First-principles data

When LuAlCO (R-3m) is calculated with r²SCAN, the calculated E_gap is 0.79 eV.